Calculated properties

[DFT (r2SCAN)] Au2U [No. 191]: plasma energy = 2.76 eV, vF,rms = 3.98 ×10⁵ m/s, ρ0 × λ = 31.3 ×10⁻¹⁶ Ω m², ωp,min = 2.36 eV, highest plasma frequency ωp in any direction = 3.43 eV, figure of merit ρλ along the optimal transport axis = 20.7 ×10⁻¹⁶ Ω m²
[DFT (r2SCAN)] CoMg3Y [No. 11]: plasma energy = 2.26 eV, vF,rms = 2.73 ×10⁵ m/s, ρ0 × λ = 29.4 ×10⁻¹⁶ Ω m², ωp,min = 1.95 eV, highest plasma frequency ωp in any direction = 2.63 eV, figure of merit ρλ along the optimal transport axis = 23.0 ×10⁻¹⁶ Ω m²
[DFT (r2SCAN)] AlHf4Sc [No. 12]: plasma energy = 2.89 eV, vF,rms = 3.08 ×10⁵ m/s, ρ0 × λ = 19.3 ×10⁻¹⁶ Ω m², ωp,min = 2.29 eV, highest plasma frequency ωp in any direction = 3.55 eV, figure of merit ρλ along the optimal transport axis = 13.4 ×10⁻¹⁶ Ω m²
[DFT (r2SCAN)] CoHfLa [No. 129]: plasma energy = 4.71 eV, vF,rms = 4.43 ×10⁵ m/s, ρ0 × λ = 10.3 ×10⁻¹⁶ Ω m², ωp,min = 4.18 eV, highest plasma frequency ωp in any direction = 5.63 eV, figure of merit ρλ along the optimal transport axis = 7.70 ×10⁻¹⁶ Ω m²
[DFT (r2SCAN)] AlZn3Y2 [No. 44]: plasma energy = 4.73 eV, vF,rms = 4.97 ×10⁵ m/s, ρ0 × λ = 11.6 ×10⁻¹⁶ Ω m², ωp,min = 4.15 eV, highest plasma frequency ωp in any direction = 5.47 eV, figure of merit ρλ along the optimal transport axis = 8.58 ×10⁻¹⁶ Ω m²
[DFT (r2SCAN)] HfMgSc2N [No. 123]: plasma energy = 3.15 eV, vF,rms = 4.14 ×10⁵ m/s, ρ0 × λ = 20.6 ×10⁻¹⁶ Ω m², ωp,min = 2.95 eV, highest plasma frequency ωp in any direction = 3.51 eV, figure of merit ρλ along the optimal transport axis = 16.4 ×10⁻¹⁶ Ω m²
[DFT (r2SCAN)] Bi12SbO20 [No. 197]: plasma energy = 1.47 eV, vF,rms = 2.41 ×10⁵ m/s, ρ0 × λ = 58.5 ×10⁻¹⁶ Ω m²
[DFT (r2SCAN)] BiAl2Au8 [No. 12]: plasma energy = 5.27 eV, vF,rms = 8.50 ×10⁵ m/s, ρ0 × λ = 16.1 ×10⁻¹⁶ Ω m², ωp,min = 5.08 eV, highest plasma frequency ωp in any direction = 5.58 eV, figure of merit ρλ along the optimal transport axis = 15.0 ×10⁻¹⁶ Ω m²
[DFT (r2SCAN)] ZrIr6Si4 [P-6m2]: plasma energy = 2.55 eV, vF,rms = 2.71 ×10⁵ m/s, ρ0 × λ = 23.3 ×10⁻¹⁶ Ω m², ωp,min = 2.37 eV, highest plasma frequency ωp in any direction = 2.89 eV, figure of merit ρλ along the optimal transport axis = 21.9 ×10⁻¹⁶ Ω m²
[DFT (r2SCAN)] IrY3Sr [No. 11]: plasma energy = 2.05 eV, vF,rms = 2.49 ×10⁵ m/s, ρ0 × λ = 31.5 ×10⁻¹⁶ Ω m², ωp,min = 1.49 eV, highest plasma frequency ωp in any direction = 2.48 eV, figure of merit ρλ along the optimal transport axis = 21.9 ×10⁻¹⁶ Ω m²
[DFT (r2SCAN)] GaCu2Pt5Y2 [No. 127]: plasma energy = 3.18 eV, vF,rms = 4.90 ×10⁵ m/s, ρ0 × λ = 26.2 ×10⁻¹⁶ Ω m², ωp,min = 2.26 eV, highest plasma frequency ωp in any direction = 4.48 eV, figure of merit ρλ along the optimal transport axis = 14.5 ×10⁻¹⁶ Ω m²
[DFT (r2SCAN)] BiSnTi [No. 70]: plasma energy = 3.14 eV, vF,rms = 4.36 ×10⁵ m/s, ρ0 × λ = 23.7 ×10⁻¹⁶ Ω m², ωp,min = 2.72 eV, highest plasma frequency ωp in any direction = 3.35 eV, figure of merit ρλ along the optimal transport axis = 20.7 ×10⁻¹⁶ Ω m²
[DFT (r2SCAN)] Au2Mg2LaGe2 [No. 166]: plasma energy = 4.02 eV, vF,rms = 7.68 ×10⁵ m/s, ρ0 × λ = 24.8 ×10⁻¹⁶ Ω m², ωp,min = 3.82 eV, highest plasma frequency ωp in any direction = 4.39 eV, figure of merit ρλ along the optimal transport axis = 21.1 ×10⁻¹⁶ Ω m²
[DFT (r2SCAN)] SrMg4AgZn2 [R-3m]: plasma energy = 5.41 eV, vF,rms = 8.10 ×10⁵ m/s, ρ0 × λ = 14.4 ×10⁻¹⁶ Ω m², ωp,min = 3.44 eV, highest plasma frequency ωp in any direction = 6.17 eV, figure of merit ρλ along the optimal transport axis = 11.7 ×10⁻¹⁶ Ω m²
[DFT (r2SCAN)] tricopper silicide (Cu3Si) [No. 139]: plasma energy = 7.19 eV, vF,rms = 9.49 ×10⁵ m/s, ρ0 × λ = 9.66 ×10⁻¹⁶ Ω m², ωp,min = 6.62 eV, highest plasma frequency ωp in any direction = 7.46 eV, figure of merit ρλ along the optimal transport axis = 9.24 ×10⁻¹⁶ Ω m²
[DFT (r2SCAN)] InY5Ge2 [No. 140]: plasma energy = 1.92 eV, vF,rms = 2.77 ×10⁵ m/s, ρ0 × λ = 39.3 ×10⁻¹⁶ Ω m², ωp,min = 1.61 eV, highest plasma frequency ωp in any direction = 2.06 eV, figure of merit ρλ along the optimal transport axis = 35.2 ×10⁻¹⁶ Ω m²
[DFT (r2SCAN)] GaTi3C [No. 65]: plasma energy = 2.06 eV, vF,rms = 2.09 ×10⁵ m/s, ρ0 × λ = 26.1 ×10⁻¹⁶ Ω m², ωp,min = 1.88 eV, highest plasma frequency ωp in any direction = 2.33 eV, figure of merit ρλ along the optimal transport axis = 21.5 ×10⁻¹⁶ Ω m²
[DFT (r2SCAN)] InPt2MgBa [No. 119]: plasma energy = 4.69 eV, vF,rms = 6.58 ×10⁵ m/s, ρ0 × λ = 15.4 ×10⁻¹⁶ Ω m², ωp,min = 4.61 eV, highest plasma frequency ωp in any direction = 4.74 eV, figure of merit ρλ along the optimal transport axis = 14.4 ×10⁻¹⁶ Ω m²
[DFT (r2SCAN)] Zr3PN [Cmcm]: plasma energy = 3.10 eV, vF,rms = 4.23 ×10⁵ m/s, ρ0 × λ = 24.3 ×10⁻¹⁶ Ω m², ωp,min = 2.13 eV, highest plasma frequency ωp in any direction = 3.54 eV, figure of merit ρλ along the optimal transport axis = 17.5 ×10⁻¹⁶ Ω m²
[DFT (r2SCAN)] A15 Zr3Sn [Pm-3n]: plasma energy = 3.56 eV, vF,rms = 3.31 ×10⁵ m/s, ρ0 × λ = 13.6 ×10⁻¹⁶ Ω m², transport spin polarization Pt = 19 %
[r2SCAN+rVV10] La4Sr3Se8 [No. 12]: plasma energy = 2.90 eV, vF,rms = 5.78 ×10⁵ m/s, ρ0 × λ = 34.2 ×10⁻¹⁶ Ω m², ωp,min = 2.61 eV, highest plasma frequency ωp in any direction = 3.10 eV, figure of merit ρλ along the optimal transport axis = 30.2 ×10⁻¹⁶ Ω m²
[DFT (r2SCAN)] In2CuPd3Mn2 [No. 160]: plasma energy = 6.12 eV, vF,rms = 8.30 ×10⁵ m/s, ρ0 × λ = 11.7 ×10⁻¹⁶ Ω m², ωp,min = 5.55 eV, highest plasma frequency ωp in any direction = 6.39 eV, figure of merit ρλ along the optimal transport axis = 10.8 ×10⁻¹⁶ Ω m²
[r2SCAN+rVV10] Ag3TiS4 [P-43m]: plasma energy = 2.13 eV, vF,rms = 2.94 ×10⁵ m/s, ρ0 × λ = 32.2 ×10⁻¹⁶ Ω m²
[DFT (r2SCAN)] Zn3NiBa3 [No. 12]: plasma energy = 2.31 eV, vF,rms = 3.13 ×10⁵ m/s, ρ0 × λ = 30.9 ×10⁻¹⁶ Ω m², ωp,min = 2.11 eV, highest plasma frequency ωp in any direction = 2.57 eV, figure of merit ρλ along the optimal transport axis = 25.2 ×10⁻¹⁶ Ω m²